crystal; symmetry; experiment; theory; result
In2O3; No. 62; "In2O3 (Ia-3): cohesive energy = 4.49 eV per atom; In2O3 (bixbyite, Ia-3): density = 7.12 g/cm³ (theoretical density from X-ray cell)"; r2SCAN meta-GGA; "theoretical density 7.78 g cm⁻³; energy relative to competing phases 223 meV/atom; cohesive energy per atom 4.29 eV atom⁻¹"
brownmillerite In2Ba2O5; -; -; r2SCAN meta-GGA; "theoretical density 6.33 g cm⁻³; energy relative to competing phases 1 meV/atom; cohesive energy per atom 4.88 eV atom⁻¹"
GdGaAl; P63/mmc; -; r2SCAN meta-GGA; "theoretical density 6.49 g cm⁻³; energy relative to competing phases 24 meV/atom; cohesive energy per atom 4.12 eV atom⁻¹; electronic DOS g(E_F) 0.39 per eV per atom"
SnMnTc2; No. 225; -; r2SCAN meta-GGA; "theoretical density 9.95 g cm⁻³; energy relative to competing phases 32 meV/atom; cohesive energy per atom 4.75 eV atom⁻¹; electronic DOS g(E_F) 0.81 per eV per atom"
PdCd3RbO5; No. 10; -; r2SCAN meta-GGA; "theoretical density 7.39 g cm⁻³; energy relative to competing phases 104 meV/atom; cohesive energy per atom 3.27 eV atom⁻¹; electronic DOS g(E_F) 0.00 per eV per atom"
AgRhF6; P-1; -; r²SCAN+rVV10; "theoretical density 5.22 g cm⁻³; energy relative to competing phases -59 meV/atom; cohesive energy per atom 3.39 eV atom⁻¹"
Y-type hexaferrite Fe6CoBaO11; -; density = 5.4 g/cm³ (Y-type hexaferrite, X-ray density); r²SCAN+U; "theoretical density 5.37 g cm⁻³; energy relative to competing phases 29 meV/atom"
CrMnF7; No. 74; -; r²SCAN+U; theoretical density 3.43 g cm⁻³